| Formula | Space group | Functional | Remark | Result |
|---|---|---|---|---|
| hexagonal BaZnSi | P6₃/mmc, no. 194 | r2SCAN | - | highest phonon frequency 293 cm-1; mean phonon frequency 144 cm-1; Debye temperature of the mean phonon frequency 276 K; widest phonon gap 50 cm-1; zero point energy 26.8 meV/atom; isochoric specific heat at 298 K 0.308 J/(g K) |
| monoclinic GeSi₂Se₆ | C2/c, no. 15 | r2SCAN+rVV10 | - | highest phonon frequency 477 cm-1; highest longitudinal phonon frequency at gamma 473 cm-1; mean phonon frequency 195 cm-1; Debye temperature of the mean phonon frequency 374 K; widest phonon gap 44 cm-1; zero point energy 36.2 meV/atom |
| Na3CrF6 | P21/c | r2SCAN+U | - | highest phonon frequency 614 cm-1; highest longitudinal phonon frequency at gamma 614 cm-1; mean phonon frequency 266 cm-1; Debye temperature of the mean phonon frequency 511 K; widest phonon gap 86 cm-1; zero point energy 49.6 meV/atom |
| hexagonal MoRu₃ | P6₃/mmc, no. 194 | r2SCAN | - | highest phonon frequency 262 cm-1; mean phonon frequency 179 cm-1; Debye temperature of the mean phonon frequency 344 K; widest phonon gap 0 cm-1; zero point energy 33.3 meV/atom; isochoric specific heat at 298 K 0.234 J/(g K) |
| PrB2O4Cl | P-1 | r2SCAN | - | highest phonon frequency 1575 cm-1; highest longitudinal phonon frequency at gamma 1567 cm-1; mean phonon frequency 533 cm-1; Debye temperature of the mean phonon frequency 1022 K; widest phonon gap 103 cm-1; zero point energy 99.0 meV/atom |
| rhombohedral Sb₂SiTe₄ | R-3m, no. 166 | r2SCAN+rVV10 | has imaginary modes; may be too low, without LO-TO splitting | highest phonon frequency 238 cm-1 |
| cubic ordered ZnTe₀.₂₅Se₀.₇₅ | P-43m, no. 215 | r2SCAN+rVV10 | - | highest phonon frequency 240 cm-1; highest longitudinal phonon frequency at gamma 240 cm-1; mean phonon frequency 148 cm-1; Debye temperature of the mean phonon frequency 284 K; widest phonon gap 0 cm-1; zero point energy 27.5 meV/atom |
| monoclinic Ba₂ScF₈ | C2/m, no. 12 | r2SCAN | has imaginary modes; may be too low, without LO-TO splitting | highest phonon frequency 565 cm-1 |
| monoclinic LaSbO₄ (lanthanum orthoantimonate) | P2₁/c, no. 14 | r2SCAN | - | highest phonon frequency 718 cm-1; highest longitudinal phonon frequency at gamma 718 cm-1; mean phonon frequency 346 cm-1; Debye temperature of the mean phonon frequency 663 K; widest phonon gap 8 cm-1; zero point energy 64.3 meV/atom |
| monoclinic La₂N₂S | C2/c, no. 15 | r2SCAN | - | highest phonon frequency 1062 cm-1; mean phonon frequency 279 cm-1; Debye temperature of the mean phonon frequency 536 K; widest phonon gap 512 cm-1; zero point energy 51.9 meV/atom; isochoric specific heat at 298 K 0.311 J/(g K) |
| orthorhombic ScGe₂ (scandium digermanide) | Cmcm, no. 63 | r2SCAN | - | highest phonon frequency 275 cm-1; mean phonon frequency 165 cm-1; Debye temperature of the mean phonon frequency 317 K; widest phonon gap 0 cm-1; zero point energy 30.8 meV/atom; isochoric specific heat at 298 K 0.371 J/(g K) |
| tetragonal Rb₂Na₄Co₂O₅ | P4₂/mnm, no. 136 | r2SCAN+U | - | highest phonon frequency 698 cm-1; highest longitudinal phonon frequency at gamma 696 cm-1; mean phonon frequency 230 cm-1; Debye temperature of the mean phonon frequency 442 K; widest phonon gap 191 cm-1; zero point energy 42.8 meV/atom |
| orthorhombic Ge₂ON₂ | Imm2, no. 44 | r2SCAN | - | highest phonon frequency 952 cm-1; highest longitudinal phonon frequency at gamma 952 cm-1; mean phonon frequency 462 cm-1; Debye temperature of the mean phonon frequency 887 K; widest phonon gap 206 cm-1; zero point energy 86.0 meV/atom |
| orthorhombic K₃Ni(CO₃)(PO₄) | Pmmn, no. 59 | r2SCAN+U | - | highest phonon frequency 1587 cm-1; highest longitudinal phonon frequency at gamma 1584 cm-1 |
| orthorhombic Nd₃TaO₇ | C222₁, no. 20 | r2SCAN | - | highest phonon frequency 843 cm-1; highest longitudinal phonon frequency at gamma 843 cm-1; mean phonon frequency 313 cm-1; Debye temperature of the mean phonon frequency 600 K; widest phonon gap 61 cm-1; zero point energy 58.2 meV/atom |
| orthorhombic Cs₂ThF₆ | Immm, no. 71 | r2SCAN | - | highest phonon frequency 478 cm-1; mean phonon frequency 188 cm-1; Debye temperature of the mean phonon frequency 360 K; widest phonon gap 13 cm-1; zero point energy 34.9 meV/atom; isochoric specific heat at 298 K 0.336 J/(g K) |
| tetragonal Tl₄CdI₆ | P4/mnc, no. 128 | r2SCAN+rVV10 | - | highest phonon frequency 161 cm-1; highest longitudinal phonon frequency at gamma 160 cm-1; mean phonon frequency 58 cm-1; Debye temperature of the mean phonon frequency 112 K; widest phonon gap 43 cm-1; zero point energy 10.8 meV/atom |
| monoclinic K₄P₂S₆·4H₂O | P2₁/c, no. 14 | r2SCAN | - | highest phonon frequency 3610 cm-1; highest longitudinal phonon frequency at gamma 3610 cm-1; mean phonon frequency 711 cm-1; Debye temperature of the mean phonon frequency 1365 K; widest phonon gap 1707 cm-1; zero point energy 132.3 meV/atom |
| hexagonal Bi₂Ge₃O₉ | P6₃/m, no. 176 | r2SCAN | - | highest phonon frequency 909 cm-1; highest longitudinal phonon frequency at gamma 909 cm-1; mean phonon frequency 365 cm-1; Debye temperature of the mean phonon frequency 699 K; widest phonon gap 192 cm-1; zero point energy 67.8 meV/atom |
| Sc6Co16Si7 | Fm-3m | r2SCAN | - | highest phonon frequency 442 cm-1; mean phonon frequency 239 cm-1; Debye temperature of the mean phonon frequency 459 K; widest phonon gap 30 cm-1; zero point energy 44.5 meV/atom; isochoric specific heat at 298 K 0.456 J/(g K) |
| CaZr4(PO4)6 | R-3 | r2SCAN | - | highest phonon frequency 1252 cm-1; highest longitudinal phonon frequency at gamma 1252 cm-1; mean phonon frequency 487 cm-1; Debye temperature of the mean phonon frequency 934 K; widest phonon gap 303 cm-1; zero point energy 90.5 meV/atom |
| Na2Ca3Br8 | C2/m | r2SCAN+rVV10 | - | highest phonon frequency 262 cm-1; highest longitudinal phonon frequency at gamma 261 cm-1; mean phonon frequency 119 cm-1; Debye temperature of the mean phonon frequency 229 K; widest phonon gap 11 cm-1; zero point energy 22.2 meV/atom |
| monoclinic NiTi₄S₈ | C2/m, no. 12 | r2SCAN | - | highest phonon frequency 408 cm-1; mean phonon frequency 236 cm-1; Debye temperature of the mean phonon frequency 453 K; widest phonon gap 0 cm-1; zero point energy 43.9 meV/atom; isochoric specific heat at 298 K 0.569 J/(g K) |
| monoclinic ZnAu₂F₈ | P2₁/c, no. 14 | r2SCAN | - | highest phonon frequency 649 cm-1; highest longitudinal phonon frequency at gamma 649 cm-1; mean phonon frequency 273 cm-1; Debye temperature of the mean phonon frequency 524 K; widest phonon gap 155 cm-1; zero point energy 50.8 meV/atom |
| triclinic V₂MoSiO₆ | P1, no. 1 | r2SCAN+U | - | highest phonon frequency 764 cm-1; highest longitudinal phonon frequency at gamma 760 cm-1; mean phonon frequency 425 cm-1; Debye temperature of the mean phonon frequency 815 K; widest phonon gap 23 cm-1; zero point energy 79.0 meV/atom |
| orthorhombic Zn(H₂PO₂)₂ (zinc phosphinate) | Pmma, no. 51 | r2SCAN+rVV10 | - | highest phonon frequency 2459 cm-1; highest longitudinal phonon frequency at gamma 2459 cm-1; mean phonon frequency 779 cm-1; Debye temperature of the mean phonon frequency 1494 K; widest phonon gap 1217 cm-1; zero point energy 144.8 meV/atom |
| olivine-type Mg₂SiSe₄ | - | r2SCAN | - | highest phonon frequency 472 cm-1; highest longitudinal phonon frequency at gamma 471 cm-1; mean phonon frequency 193 cm-1; Debye temperature of the mean phonon frequency 371 K; widest phonon gap 91 cm-1; zero point energy 36.0 meV/atom |
| KBS2O8 | P4/ncc | r2SCAN | - | highest phonon frequency 1422 cm-1; highest longitudinal phonon frequency at gamma 1422 cm-1; mean phonon frequency 560 cm-1; Debye temperature of the mean phonon frequency 1075 K; widest phonon gap 115 cm-1; zero point energy 104.2 meV/atom |
| HgCdTe2 | I-42d | r2SCAN+rVV10 | - | highest phonon frequency 160 cm-1; highest longitudinal phonon frequency at gamma 160 cm-1; mean phonon frequency 92 cm-1; Debye temperature of the mean phonon frequency 177 K; widest phonon gap 14 cm-1; zero point energy 17.2 meV/atom |
| orthorhombic Cu₂HgSiTe₂Se₂ | Fmm2, no. 42 | r2SCAN+rVV10 | may be too low, without LO-TO splitting | highest phonon frequency 393 cm-1 |
| tetragonal BaCuSF (barium copper sulfide fluoride) | P4/nmm, no. 129 | r2SCAN | - | highest phonon frequency 374 cm-1; highest longitudinal phonon frequency at gamma 374 cm-1; mean phonon frequency 159 cm-1; Debye temperature of the mean phonon frequency 305 K; widest phonon gap 0 cm-1; zero point energy 29.6 meV/atom |
| trigonal Ag₂ScAlO₄ | P-3m1, no. 164 | r2SCAN | - | highest phonon frequency 753 cm-1; highest longitudinal phonon frequency at gamma 753 cm-1; mean phonon frequency 342 cm-1; Debye temperature of the mean phonon frequency 657 K; widest phonon gap 0 cm-1; zero point energy 63.7 meV/atom |